Calculated properties

r2SCAN+U predicts that MoHfBa2O6 in I4/mmm has a CBM effective mass of 0.67 m0.
DFT (r2SCAN) predicts that BiSn3Au4Sr2 in P-4m2 has a R(450 nm) of 49 %, a R(550 nm) of 53 %, a R(633 nm) of 54 % and a R(650 nm) of 55 %.
DFT (r2SCAN) predicts that AlPt4Ni3 in I4/mmm has a mean net atomic charge of Ni from Bader analysis of 0.36 e, a mean net atomic charge of Pt from Bader analysis of -0.82 e and a mean net atomic charge of Al from Bader analysis of 2.20 e.
r2SCAN+U predicts that InMnF4 in P-1 has a Néel temperature T_N of 18 K, a mean-field transition temperature T_MF of 33 K, a Weiss temperature θ_W of -36 K, a spin-wave bandwidth of 3.6 meV, a highest magnon speed of 1.8 km/s and a smallest spin wave velocity of 0.62 km/s.
r2SCAN+rVV10 shifted to the HSE06 gap gives GaInCu2Te4 in I-4 an ordinary-ray index of refraction at a wavelength of 589 nm of 4.13 and a refractive index at 589 nm for light polarized along c of 4.12.
hybrid DFT (HSE06) predicts that MnRbI2Cl in P4/mmm has a maximum absolute local magnetic moment on Mn (atomic-sphere integration) of 4.41 μ_B.
DFT (r2SCAN) gives MnRh2Si in P4/mmm an Im ε_inter at ħω = 0.5 eV of 38, an Im ε_inter at ħω = 0.75 eV of 35, an Im ε_inter at ħω = 1 eV of 34, an Im ε_inter at ħω = 1.25 eV of 28, an Im ε_inter at ħω = 1.5 eV of 20 and an Im ε_inter at ħω = 2 eV of 15.
r2SCAN+U gives RuCuLaSrO6 in Pc an electron occupation of the 4d subshell per ruthenium atom of 5.6, a normalized first moment of the occupied Ru 4d projected density of states about the VBM of -4.10 eV, an electron occupation of the 2p subshell per oxygen atom of 5.0 and a normalized first moment of the occupied O 2p projected density of states about the VBM of -2.74 eV.